DFT results

Ba4O3F2 [C2/m, No. 12] by r²SCAN (remark: without LO-TO splitting) -> highest phonon wavenumber at q = 0 (without LO–TO splitting) 368 cm-1
Sr2ZnBiN [P2_1/m, No. 11] by r²SCAN+rVV10 (remark: without LO-TO splitting) -> highest phonon wavenumber at q = 0 (without LO–TO splitting) 617 cm-1
RuO(SO4) [C2/c, No. 15] by r²SCAN (remark: without LO-TO splitting) -> highest phonon wavenumber at q = 0 (without LO–TO splitting) 1139 cm-1
K2Cr2HAsO10 [P3_221, No. 154] by r²SCAN (remark: has imaginary modes; without LO-TO splitting) -> highest phonon wavenumber at q = 0 (without LO–TO splitting) 1412 cm-1
MgTiTeO6 [P-31c, No. 163] by r²SCAN (remark: without LO-TO splitting) -> highest phonon wavenumber at q = 0 (without LO–TO splitting) 729 cm-1
PS2F [Pnna, No. 52] by r²SCAN+rVV10 (remark: without LO-TO splitting) -> highest phonon wavenumber at q = 0 (without LO–TO splitting) 810 cm-1
Hf3SiO8 [P-43m, No. 215] by r²SCAN (remark: without LO-TO splitting) -> highest phonon wavenumber at q = 0 (without LO–TO splitting) 829 cm-1
La2BiAsO6 [Cmc21] by r²SCAN (remark: has imaginary modes; without LO-TO splitting) -> highest phonon wavenumber at q = 0 (without LO–TO splitting) 692 cm-1
ZnGaON [Pca21] by r²SCAN (remark: without LO-TO splitting) -> highest phonon wavenumber at q = 0 (without LO–TO splitting) 709 cm-1
V2MoO8 [Cmm2, No. 35] by r²SCAN+rVV10 (remark: has imaginary modes; without LO-TO splitting) -> highest phonon wavenumber at q = 0 (without LO–TO splitting) 991 cm-1
Nd5Ge3C [P6_3/mcm, No. 193] by r²SCAN (remark: has imaginary modes; without LO-TO splitting) -> highest phonon wavenumber at q = 0 (without LO–TO splitting) 505 cm-1
CaAgAs [P-62m, No. 189] by r²SCAN (remark: without LO-TO splitting) -> highest phonon wavenumber at q = 0 (without LO–TO splitting) 238 cm-1
Sr2GeTe2S2 [P2_1/m, No. 11] by r²SCAN+rVV10 (remark: without LO-TO splitting) -> highest phonon wavenumber at q = 0 (without LO–TO splitting) 388 cm-1
potassium tetrachloroferrate(III) [Pnna, No. 52] by r²SCAN+U+rVV10 (remark: without LO-TO splitting) -> highest phonon wavenumber at q = 0 (without LO–TO splitting) 394 cm-1
BiTeSe [C2/m, No. 12] by r²SCAN+rVV10 (remark: without LO-TO splitting) -> highest phonon wavenumber at q = 0 (without LO–TO splitting) 179 cm-1
barium hexahydroxocuprate(II) [P2_1/c, No. 14] by r²SCAN (remark: without LO-TO splitting) -> highest phonon wavenumber at q = 0 (without LO–TO splitting) 3710 cm-1
tantalum triselenide [P2_1/m, No. 11] by r²SCAN+rVV10 (remark: without LO-TO splitting) -> highest phonon wavenumber at q = 0 (without LO–TO splitting) 290 cm-1
SrAs2S4 [Cc, No. 9] by r²SCAN+rVV10 (remark: has imaginary modes; without LO-TO splitting) -> highest phonon wavenumber at q = 0 (without LO–TO splitting) 400 cm-1
Mg2CoCr3S8 [R-3m, No. 166] by r²SCAN (remark: without LO-TO splitting) -> highest phonon wavenumber at q = 0 (without LO–TO splitting) 405 cm-1
G-phase Zr6Co16Ge7 by r²SCAN (remark: without LO-TO splitting) -> highest phonon wavenumber at q = 0 (without LO–TO splitting) 343 cm-1
BaCoN3 [C2/m] by r²SCAN (remark: without LO-TO splitting) -> highest phonon wavenumber at q = 0 (without LO–TO splitting) 1913 cm-1
CrSbTe [P213] by r²SCAN (remark: without LO-TO splitting) -> highest phonon wavenumber at q = 0 (without LO–TO splitting) 230 cm-1
Sr2BN2Cl [Pnma, No. 62] by r²SCAN (remark: without LO-TO splitting) -> highest phonon wavenumber at q = 0 (without LO–TO splitting) 1762 cm-1
MgSb [Pbca] by r²SCAN+rVV10 (remark: without LO-TO splitting) -> highest phonon wavenumber at q = 0 (without LO–TO splitting) 281 cm-1